Computed values

Within r2SCAN+rVV10, the (10-1) surface of SrAg2SnSe2S2 in C2 (ending in SeS over Ag) is found to have an isotropic part of the surface stress tensor (positive for tension) of 1.0 N/m.
Within r²SCAN, the (10-10) surface of breithauptite (NiSb) in P63/mmc (ending in Sb over 2 Ni) is found to have an isotropic part of the surface stress tensor (positive for tension) of 0.6 N/m.
The (10-10) surface plane of NiDyP in #194 (top layer a half-occupied layer of Dy, then NiP) was studied in r²SCAN, where its isotropic part of the surface stress tensor (positive for tension) equals -0.2 N/m.
The (112) surface plane of CuZrSiP in #129 (top layer P, then Zr) was studied in r²SCAN, where its isotropic part of the surface stress tensor (positive for tension) equals 2.3 N/m.
The (001) surface of NiSi in Pmmn (ending in Ni over Si) was studied in r²SCAN, where its isotropic part of the surface stress tensor (positive for tension) equals 0.9 N/m.
The (10-10) surface plane of Ta3NiS6 in #182 (top layer a half-occupied layer of Ta2S4, then NiTa2S4) was studied in r²SCAN, where its isotropic part of the surface stress tensor (positive for tension) equals 0.0 N/m.
Within r²SCAN, the (112) surface plane of Zn4Th in #139 (top layer Zn, then ThZn2) is found to have an isotropic part of the surface stress tensor (positive for tension) of 1.2 N/m.
Within r²SCAN, the (10-12) surface of YHf2N3 in P-3m1 (ending in YHf2N3 over YHf2N3) is found to have an isotropic part of the surface stress tensor (positive for tension) of 3.5 N/m.